Computed values

Task: estimate the HSE06 on r2SCAN geometries result for an O atom (bonded to 1 In, 1 Ga and 1 Zn at 1.82 to 2.06 Å) in amorphous InGaZnO4 of low density (5.24 g/cm³) (defect-free, quenched sample 5) (remark: such values missed their lab check; a learned potential made the glass).
Answer: C_Q (e²qQ/h) of ¹⁷O 4.95 MHz

Task: estimate the transition-state theory on rev-vdW-DF2//r2SCAN+rVV10 result for the reaction O-H* + MoCl5 → O-MoCl4* + HCl at a full inhibitor layer of CF3C2H4SH (bound by CF3C2H4SH + OH* → C3H4SF3* + H2O; 2.7 per nm²) on amorphous Al$_{2}$O$_{3}$ surface with an OH density of 7.2 nm⁻² (A = 1.11 nm², P = 10 Pa) (remark: not checked against measurements; an unconfirmed saddle; one patch of a glass that a learned potential made; other bonds change too; the slab has a lower form; with estimated vibrations).
Answer: base-10 logarithm of the unimolecular rate constant from the adsorbed state in s⁻¹ at 400 °C -1.2

Task: estimate the GGA-PBEsol result for rutile-structured TiO$_{2}$ with 1 aluminum substituted for titanium and 1 interstitially incorporated hydrogen per 8 formula units (energetically preferred among sampled configurations, (110) thin film coherent with MoO$_{2}$, P1 structure, axes a ≤ b of the rutile parent cell) (remark: the same calculation in r2SCAN+rVV10 missed its lab check; r2SCAN+rVV10 missed a lab check of how strain shifts anatase's soft mode; undoped rutile TiO2 comes out much too soft).
Answer: polar soft-mode frequency ω$_{SM}$ along a 155 cm⁻¹, soft-mode frequency ω$_{s}$ in the b direction 169 cm⁻¹, soft-mode frequency along the c axis 127 cm⁻¹, soft-mode fraction of the ionic dielectric constant along a 0.13, soft-mode fraction of the ionic dielectric constant along b 0.26 and fraction of the c-axis ionic permittivity due to the soft mode 0.20

Q: What does PBEsol on HSE06 geometries give for a fluorine dopant on a carbon site adjacent to a carbon-site vacancy in 4H-silicon carbide (4H polytype, charge 0, spin 1/2, on the quasi-cubic site of C and the quasi-cubic site of C, about C1 symmetry, nucleus: Si with 3 C at 1.88 to 1.96 Å and 1 Si at 2.43 Å, 2.96 Å from the atom with the most spin)?
A: The Voronoi spin population of the atom is 0.036 electrons.

Q: What does HSE06 give for a vacancy of O next to a vacancy of O in HfZrO4 [Pc] (polar orthorhombic phase, Hf and Zr in alternate (001) planes, charge +1, spin 1/2, on the O site with 1 Hf and 2 Zr at a mean 2.11 Å and the O site with 2 Hf and 2 Zr at a mean 2.19 Å, about C1 symmetry, nucleus: Zr with 5 O at 2.03 to 2.29 Å, 3.93 Å from the atom with the most spin)?
A: The quadrupolar coupling constant of ⁹¹Zr is -35.2 MHz, the EFG asymmetry parameter η is 0.08, the Voronoi spin population of the atom is 0.155 electrons, the site-projected net spin of s character (PAW sphere) is 0.009 electrons, the p-orbital spin population in the atom's PAW sphere is 0.005 electrons and the d-orbital spin population in the atom's PAW sphere is 0.043 electrons.

Q: What does ωB97M-V/SMD//B3LYP-D4 with no outer waters give for the aqueous equilibrium [Ce(H2O)9]⁴⁺ + Cl⁻ ⇌ [CeCl(H2O)7]³⁺ + 2 H2O (remark: this method missed its lab check; the method's mean absolute error on like measurements is 8.1 log units)?
A: The log stability constant (log₁₀ K) at 25 °C is 9.8 and the Δ$_{r}$G° at 25 °C is -55.7 kJ mol⁻¹.

Q: What does r2SCAN+rVV10 give for Pca2_1 ZrO$_{2}$:Ta with 12.5% Ta and 3.12% charge-compensating vacancies, both on the cation sublattice (at zero stress, one Zr$_{27}$Ta$_{4}$O$_{64}$ SQS realization, spatially uniform switching, roles of polar and spacer layers exchanged) (remark: not checked against measurements)?
A: The ferroelectric switching barrier is 43.8 meV per formula unit, the energy difference between the reversed and initial states at fixed dopant positions is 4.1 meV per formula unit and the half of the polarisation reversal 2P_s along the c-axis is 53.4 μC/cm².

Task: estimate the PBEsol on r2SCAN+rVV10 geometries result for a short-circuited metal-ferroelectric-metal capacitor of P4mm BaTiO$_{3}$(001) with SrO-terminated SrMoO$_{3}$(001) as the metal (17 cation planes with TiO$_{2}$ outermost, SrMoO$_{3}$ (Pm-3m perovskite) strained to the film's in-plane cell, sharp-interface monodomain model) (remark: not checked against measurements; carriers spilled into the film in r2SCAN+rVV10, so barriers and fields reflect a pinned band edge, not the interface).
Answer: out-of-plane electric field in the film (negative when opposite to the polarization) -1.3 MV/cm

Task: estimate the r2SCAN+rVV10 result for one Nb atom on free-standing monolayer h-BN with a six-atom hole (one ring) (where it lands) (remark: this method missed its lab check).
Answer: distance from the sheet's mid-plane 0.00 angstrom

Task: estimate the RPBE//rev-vdW-DF2 result for H$_{2}$ on O-precovered Mo(321) (10.8 O/nm²) (surface cell area 1.11 nm²) (remark: the same calculation in rev-vdW-DF2 missed its lab check on clean surfaces).
Answer: E$_{ad}$ (negative = bound) -0.23 eV

Task: estimate the HISS result for a nitrogen-site vacancy in wurtzite aluminum nitride [P6$_{3}$mc] (N↑ − N↓ equivalent to 0 μB at q = +1 and 1 μB at q = 0) (remark: such values missed their lab check).
Answer: relaxation energy in charge state +1, from the equilibrium geometry of charge state 0 1.04 eV, Huang-Rhys parameter for charge state +1, from the relaxed geometry of charge state 0 20, effective phonon energy ħΩ in charge state +1, along the +1/0 configuration coordinate 47 meV, relaxation energy in charge state 0, from the equilibrium geometry of charge state +1 1.01 eV, Huang-Rhys parameter for charge state 0, from the relaxed geometry of charge state +1 19 and effective phonon energy ħΩ in charge state 0, along the +1/0 configuration coordinate 48 meV

Q: What does scalar-relativistic CCSD(T) give for an isolated neutral Na–W atom pair (lowest unrestricted SCF solution located) (remark: unlike r2SCAN's)?
A: The N↑ − N↓ at 0.6 Å separation is 1 and the N↑ − N↓ at 1.1 Å separation is 1.

Task: estimate the r2SCAN on r2SCAN+rVV10 geometries result for an In atom (in Cl3HHfInO2; bonded to 2 O, and to 2 O of the surface) of the adsorbed product of the step In-O-H* + HfCl4 → In-O-HfCl3* + HCl (earlier: InMe3 binds at O-H and loses Me as CH4, then H2O replaces the grafted group's Me with OH, releasing CH4 (twice)) on SiO$_{2}$(101) (α-cristobalite, single SiOH: 4.9 nm⁻²) (adsorbate coverage of 0.61 per nm²) (remark: the product may have lower forms).
Answer: atoms-in-molecules (AIM) charge on In in the ground state 1.95 e, Bader charge of In with the core hole (hole charge included) 2.43 e and Bader electrons gained by the adsorbate upon core-hole creation (overestimates the charge transfer) 0.24

Task: estimate the optB88-vdW//r2SCAN+rVV10 result for the reaction O-H* + HfCl4 → O-HfCl3* + HCl at a full inhibitor layer of acetic acid (bound by AcOH + OH* → C2H3O2* + H2O; 6.7 per nm²), less one molecule per cell, on amorphous HfO2 with 6.7 OH per nm² (1.19 nm² cell) (remark: not checked against measurements; one patch of a glass that a learned potential made).
Answer: energy of the separated products relative to the separated reactants -1.05 eV

Task: estimate the r²SCAN result for a germanium dopant on a zirconium site in t-zirconium dioxide.
Answer: nearest-neighbour distance d$_{NN}$ of Ge (neighbour: O), charge 0 1.81 angstrom and off-centre displacement of the Ge atom at charge 0 0.00 angstrom

Q: What does rev-vdW-DF2 give for the reaction between adsorbed H$_{2}$O and one iodine adatom yielding surface-bound HI and OH on the Si-terminated (011) face of PtSi (axes chosen so that b < a < c) (remark: this method missed its lab check)?
A: The reaction barrier referenced to the separately adsorbed reactants is 0.42 eV.

Task: estimate the r2SCAN on HSE06 geometries result for a substitutional yttrium dopant in diamond cubic silicon [Fd-3m] (charge 0, spin 1/2, about C1 symmetry, nucleus: Si with 3 Si at 2.32 to 2.35 Å and 1 Y at 2.80 Å, part of the defect and with the most spin) (remark: sensitive to the k-mesh).
Answer: Voronoi spin population of the atom 0.317 electrons

Task: estimate the PW6B95-D3(BJ)//ωB97X-D3(BJ) result for the reactant complex of the gas-phase oxygen transfer Ru(dmbd)(CO)2 + N2O → RuO(dmbd)(CO)2 + N2 (singlet; dmbd: 2,3-dimethylbutadiene) (remark: not checked against measurements).
Answer: ΔH_298 with respect to the isolated reactants -53.7 kJ mol⁻¹

Task: estimate the r²SCAN result for interstitial fluorine in ZrN (zirconium mononitride) [Fm-3m] (1 bar F$_{2}$ atmosphere, in the absence of compound formation) (remark: not checked against measurements).
Answer: log10 of the fluorine solubility (atoms per host atom) at 100 °C -2.0, log10 of the fluorine solubility (atoms per host atom) at 400 °C -3.3 and log10 of the fluorine solubility (atoms per host atom) at 800 °C -3.8

Task: estimate the r²SCAN result for interstitial iron in β-silicon nitride (net magnetization 2 μB (q = 0), 3 μB (q = -1), metastable geometry for q = 0) (remark: a lower electronic state was found; such values missed their lab check).
Answer: full width at half maximum of the emission band at 0 K for electron capture at charge 0 0.41 eV and emission linewidth at 0 K for hole capture by the -1 charge state 0.46 eV

Task: estimate the rev-vdW-DF2 result for the band of the C-H stretch of CH2 bonded to C and three Ru (the lower in wavenumber of 2 such; one mode per cell) at the reacting site before the step Et* + H* → C2H6 (earlier: C2H6 dissociates at a bond to H) on adsorbate-free Ru(0001) (cell area 1.0 nm²) (remark: such values missed their lab check in r2SCAN+rVV10).
Answer: wave number (harmonic) 2243 cm⁻¹

Q: What does DLPNO-CCSD(T)/CBS//B3LYP-D4 plus ωB97M-V/SMD solvation with no outer waters and a literature proton hydration energy give for the aqueous half-reaction [SnF2(OH)2(H2O)2] + 2 e⁻ ⇌ [SnF2(OH)2]²⁻ + 2 H2O (remark: the same calculation in ωB97M-V/SMD missed its lab check; the method's mean absolute error on like measurements is 0.29 V)?
A: The E°_red (vs. SHE) is -0.54 V.

Q: What does RPBE on rescaled r2SCAN geometries give for a freestanding 1.17 nm (110) film of Au (gold) [Fm-3m] (8-atomic-layer-thick film)?
A: The Fermi-level DOS per atom is 0.314 states/(eV atom).

Q: What does CCSD(T)//ωB97X-D3(BJ) give for the CHFBr⁺ + Cl + 2e⁻ channel in electron ionization of gaseous CHFClBr?
A: The 0 K thermochemical threshold energy is 11.71 eV.

Q: What does r2SCAN+rVV10 give for Pt(PF$_{3}$)$_{4}$ on clean Cu(111) (adsorbed without dissociation, 1.14/nm²) (remark: this method missed its lab check; at best metastable, as a reacted form is lower in r2SCAN+rVV10)?
A: The energy of adsorption, negative when adsorption is favorable is -0.96 eV.

Task: estimate the B2GP-PLYP-D3(BJ)//ωB97X-D3(BJ) result for the gas-phase dissociation InMeF(dmp) → InMe(dmp) + F (dmp: 3-dimethylaminopropyl) (remark: not checked against measurements).
Answer: bond dissociation energy (BDE) at 0 K 5.45 eV

Q: What does r2SCAN+rVV10 give for the Ruddlesden–Popper (RP) compound Sr$_{3}$Ti$_{2}$O$_{7}$ ((001)-oriented film, in-plane lattice constants fixed to those of SrRuO$_{3}$, space group I4/mmm) (remark: not checked against measurements)?
A: The CN_eff(Ti) is 6, the maximum displacement d$_{max}$ of Ti from its ideal site is 0.04 angstrom and the maximum displacement d$_{max}$ of O from its ideal site is 0.05 angstrom.

Q: What does r2SCAN+rVV10 on rescaled rev-vdW-DF2 geometries give for one phosphorus atom incorporated on the molybdenum sublattice of tetragonal MoSi$_{2}$ at 5.0 Å below the silicon-terminated (112) face (remark: the same calculation in rev-vdW-DF2 missed its lab check on pure metals)?
A: The substitution energy of P for Mo (P referenced to gas-phase PH$_{3}$ minus 3/2 H$_{2}$, Mo to solid Mo) is 5.02 eV.

Task: estimate the r2SCAN+rVV10//rev-vdW-DF2 result for the loss of one H atom from adsorbed CH$_{3}$N(C)CH$_{2}$ to the Co(0001) surface, leaving CH$_{3}$N(C)CH* and H* (remark: the same calculation in rev-vdW-DF2 missed its lab check).
Answer: barrier height from the adsorbed reactant to the transition state 0.49 eV

Task: estimate the LAK on r2SCAN geometries result for an O atom (bonded to 1 Ga and 2 Zn; 2.67 Å from the defect) at an O vacancy holding two H (charge 0; as two H on metals; the missing O was bonded to 1 In and 3 Zn; nearest metals Zn at 1.8 Å, In at 2.1 Å, Zn at 2.1 Å, Zn at 2.6 Å and Zn at 3.5 Å) in amorphous 1:1:2 indium-gallium-zinc oxide (remark: such values missed their lab check; a learned potential made the glass).
Answer: C_Q (e²qQ/h) of ¹⁷O 4.47 MHz

Q: What does a collision-limit estimate on ωB97M-V//PBE0-D3(BJ) with Lindemann falloff give for the gas-phase reaction WH2Cp2 → WHCp2 + H (remark: not checked against measurements)?
A: The log10 of the upper-bound first-order rate constant (s⁻¹) at 300 °C under 100 Pa of N$_{2}$ is -10.7.

Q: What does harmonic transition-state theory on r2SCAN+rVV10//rev-vdW-DF2 give for the transfer of one hydrogen atom from adsorbed AlH(N(CH$_{3}$)$_{2}$) to the Al/Rh-terminated RhAl(110) surface (leaving adsorbed Al(N(CH$_{3}$)$_{2}$)) (remark: the same calculation in rev-vdW-DF2 missed its lab check on barriers)?
A: The log10 k$_{f}$(200 °C) in s⁻¹ is 13.0, the log10 k$_{f}$(300 °C) in s⁻¹ is 13.0, the log10 k$_{f}$(400 °C) in s⁻¹ is 13.1 and the log10 of the reverse reaction rate per site in s⁻¹ at unit coverages and 300 °C is 12.3.